DFT results

[r2SCAN] ordered Ba0.5Sr0.5Au2 (Immm): absolute value of the nuclear quadrupole coupling constant of strontium = 8.19 MHz, highest ν_NQR(Sr) = 1.31 MHz